Computed values

rutile tin dioxide, Mn substituting for Sn (MnSn), net spin 4 μB at charge +1 and 3 μB at charge 0; HSE06 (remark: the carrier changes its orbital on the way; such barriers missed their lab check, and real ones can be far lower); Eb,n (classical, CC diagram, q = +1 before capture): 0.44 eV
IGZO (P2/m), Hf–vacancy defect pair (HfIn–VGa), with its cations ordered, on the In site with 6 O neighbours at a mean 2.19 Å, net spin 3 μB at charge +3 and 2 μB at charge +2; r2SCAN (remark: the same atoms are lower as another defect; the spin is unsure; the carrier changes its orbital on the way; one charge would lose its carrier to a band; one vibration describes it poorly; from an extrapolated curve; such barriers missed their lab check, and real ones can be far lower); Eb,n (classical, CC diagram, q = +3 before capture): 1.54 eV; Marcus barrier for conduction-band electron capture by the +3 charge state: 0.94 eV; classical hole capture barrier at charge +2 from the configuration coordinate diagram: 0.28 eV; Marcus barrier for valence-band hole capture by the +2 charge state: 0.27 eV
monoclinic HfO2 (P21/c), N on O's site next to N on O's site, on the O site with 3 Hf neighbours at a mean 2.08 Å and the O site with 3 Hf neighbours at a mean 2.08 Å, net spin 1 μB at charge +3 and 2 μB at charge +2, in a metastable form at charge +3; DD-r²SCAN (remark: it has rearranged away from the named sites; the spin is unsure; such barriers missed their lab check, and real ones can be far lower); Eb,n (classical, CC diagram, q = +3 before capture): 1.83 eV; Marcus barrier for conduction-band electron capture by the +3 charge state: 1.53 eV
hexagonal lanthanum oxide, Fe substituting for La (FeLa), net spin 6 μB at charge +3 and 7 μB at charge +2, in a metastable form at charge +3; HSE06 (remark: the same atoms are lower as another defect; may be a broken-symmetry spin state; the host also self-traps holes; such barriers missed their lab check, and real ones can be far lower); classical hole capture barrier at charge +2 from the configuration coordinate diagram: 0.07 eV
cuprite (cuprous oxide), Mg substituting for Cu (MgCu), net spin 1 μB at charge 0 and 0 μB at charge -1, in a metastable form at charge -1; HISS (remark: it has rearranged away from the named sites; one vibration describes it poorly; such barriers missed their lab check, and real ones can be far lower); Eb,n (classical, CC diagram, q = 0 before capture): 0.09 eV
wurtzite aluminum nitride, Sb substituting for N (SbN), net spin 0 μB at charge +6 and 1 μB at charge +5; DD-r²SCAN (remark: one charge is never the lowest (negative U); an unsure charge correction; such barriers missed their lab check, and real ones can be far lower); classical hole capture barrier at charge +5 from the configuration coordinate diagram: 0.01 eV; Marcus barrier for valence-band hole capture by the +5 charge state: 0.01 eV
monoclinic gallium oxide, Co substituting for Ga (CoGa), on the Ga site with 6 O neighbours at a mean 2.00 Å, net spin 2 μB at charge 0 and 3 μB at charge -1, in a metastable form at charge 0; DD-r²SCAN (remark: a lower electronic state was found; such barriers missed their lab check, and real ones can be far lower); Eb,n (classical, CC diagram, q = 0 before capture): 0.59 eV; Marcus barrier for conduction-band electron capture by the 0 charge state: 0.69 eV
4H-silicon carbide (P63mc), Sc–vacancy defect pair (ScSi–VC), on the hexagonal site of C and the quasi-cubic site of Si, net spin 0 μB at charge +1 and 1 μB at charge 0; HISS (remark: from an extrapolated curve; such barriers missed their lab check, and real ones can be far lower); Eb,n (classical, CC diagram, q = +1 before capture): 1.03 eV